r²SCAN run on BaLiMg₂ (space group P4/mmm) finished: volume per atom = 33 Å3/atom
r²SCAN+SOC run on TiZrMo₂Si₂ (space group I4mm) finished: calculated band-gap energy = 0.0 eV
LDA run on Cd4S3Te (space group Cm), -1.5% uniaxial strain along [100], other dimensions held finished: calculated band-gap energy = 0.3 eV
HSE12s run on Ti4MoCu3 (space group P4/mmm) finished: density of electronic states g(E) within roughly 0.2 eV on either side of the Fermi level = 0.611 states/eV per atom, spin polarisation in the vicinity of the Fermi level = 4.07 %, highest spin magnetic moment among all atomic sites = 1.011 Bohr magnetons
WC run on ScTaO4 (space group P21/c) finished: hole effective mass (harmonic mean over directions) = 2.745 mₑ
rVV10 run on GeVTe₃ (space group R3̄), in the unit cell of GeCrTe₃ finished: density of electronic states g(E) within roughly 0.2 eV on either side of the Fermi level = 0.781 states/eV per atom, spin polarisation in the vicinity of the Fermi level = 94.30 %, highest spin magnetic moment among all atomic sites = 2.026 Bohr magnetons
HLE17 run on Y₃PdAl₃Ge₂ (space group P6̄2m) finished: density of electronic states g(E) within roughly 0.2 eV on either side of the Fermi level = 0.490 states/eV per atom
HSE06 run on Y2MoO6 (space group I-42m), on the lattice of Lu2MoO6 finished: calculated band-gap energy = 5.1 eV
optB88-vdW run on LaRu₂Si₂N (space group I4/mmm), uniaxial [110] strain of -3% finished: volume per atom = 16 Å3/atom
r²SCAN run on ZrAgGa (space group I4mm) finished: bulk resistivity at room temperature = 17 μΩ-cm
PBEsol run on In3AsS2 (space group Immm), on the lattice of Sc3AsS2 finished: lowest q = 0 optical phonon frequency ν_opt (minus sign if imaginary) = 67.61 cm-1
PET-MAD-S 1.6 (machine-learned potential) run on Zr₄CN₃ (space group R3̄m), under an applied pressure of 6 GPa (remark: without LO-TO splitting) finished: highest Γ-point phonon frequency = 582 cm-1